Computed values

| crystal | symmetry | case | functional | remark | defect formation energy [eV] |
|---|---|---|---|---|---|
| WAl5 | P6322 | neutral vacant Al site (site 2 of 3), 36-atom cell, Al-rich growth conditions | DFT-LDA | doubtful: it includes the strain energy of another functional's geometry | 2.06 |
| ordered Sn0.125Ge0.125Si0.75 | R3m | neutral vacant Sn site, 32-site supercell, all Δμ = 0 relative to the elemental phases | r2SCAN meta-GGA | - | 3.38 |
| NaFeAs | P4/nmm | neutral Na vacancy, 24-atom cell, from the pure elements | SevenNet-0 (machine-learned potential) | - | 0.76 |
| GaAl2PAs2 | Pm | neutral interstitial P, 24-site supercell, all Δμ = 0 relative to the elemental phases | PBE+D3(BJ) | doubtful: it includes the strain energy of another functional's geometry | 2.79 |
| WSe2 | P63/mmc | neutral vacant W site, in-plane strain: -4.5% biaxial, plane: (0001), cell size: 24 atoms, μ_Se at the Se-rich limit | PBE+D3(BJ) | - | 2.97 |
| YPbPS | P4/mmm | neutral S interstitial, 32-atom cell, from the pure elements | DFT (PBEsol) | - | 0.97 |
| KH2PO3S | Cm | neutral O vacancy (next to 1 H), 32-atom cell, from the pure elements | DFT (PBEsol) | - | 3.69 |
| MgPtO2 | R-3m | neutral Pt-on-Mg antisite, 28-site supercell, all Δμ = 0 relative to the elemental phases | optB88-vdW | doubtful: it includes the strain energy of another functional's geometry | 3.23 |
| LuCu4Al8 | Immm | neutral vacant Al site (14-fold site), 26-site supercell, all Δμ = 0 relative to the elemental phases | MACE-MPA-0 (machine-learned potential) | - | 0.92 |
| VNbSe4 | P-6m2 | neutral Nb vacancy, 24-atom cell, from the pure elements | DFT-LDA | doubtful: it includes the strain energy of another functional's geometry | 4.46 |
| fluorite-type PtSn2 | - | neutral Sn-on-Pt antisite, 24-atom cell, Sn-rich growth conditions | DFT (PBE) | doubtful | 1.39 |
| SnGeSi4N8 | Pm | neutral vacant Si site (site 4 of 4), 28-site supercell, all Δμ = 0 relative to the elemental phases | PW91 | doubtful: it includes the strain energy of another functional's geometry | 10.76 |
| HfOS | P213 | neutral vacant Hf site, 24-site supercell, all Δμ = 0 relative to the elemental phases | DFT (PBEsol) | - | 12.08 |
| ZrWAlC | P-6m2 | neutral N at an interstitial site, 32-site supercell, all Δμ = 0 relative to the elemental phases | PW91 | doubtful: it includes the strain energy of another functional's geometry | -1.12 |
| GeSi2 | P3m1 | neutral vacant Si site (site 1 of 8), 48-atom cell, Ge-rich growth conditions | DFT (PBEsol) | doubtful | 2.25 |
| Sc3InAl2N6 | C2 | neutral vacant Al site (site 2 of 2), 36-site supercell, all Δμ = 0 relative to the elemental phases | r2SCAN meta-GGA | - | 8.14 |
| GeSiN2O | Cm | neutral vacant O site (next to 2 Si), 30-site supercell, all Δμ = 0 relative to the elemental phases | MACE-MPA-0 (machine-learned potential) | - | 6.07 |
| Sb4S3Te3 | Cm | neutral H interstitial, 30-atom cell, from the pure elements | r²SCAN+D4 | doubtful: it includes the strain energy of another functional's geometry | 1.36 |
| Li | Im-3m | neutral interstitial Li, 54-site supercell, all Δμ = 0 relative to the elemental phases | DFT (PBE) | doubtful | 0.55 |
| ordered CoGe0.5Si0.5 | P21 | neutral vacant Co site (next to 6 Co, 3 Ge and 4 Si), 32-site supercell, all Δμ = 0 relative to the elemental phases | r2SCAN meta-GGA | - | 0.85 |
| SrSO3 | P21/m | neutral Li at an interstitial site, 30-site supercell, all Δμ = 0 relative to the elemental phases | r2SCAN meta-GGA | - | 1.78 |
| Ga2TeSe | P63mc | neutral Se vacancy, 32-atom cell, from the pure elements | rev-vdW-DF2 | - | 2.91 |
| W2MoSi6 | C222 | neutral Si-on-W antisite, 36-site supercell, all Δμ = 0 relative to the elemental phases | r2SCAN meta-GGA | - | 5.00 |
| HgCdSeTe | R3m | neutral vacant Hg site, 28-site supercell, all Δμ = 0 relative to the elemental phases | DFT (PBE) | doubtful | 1.97 |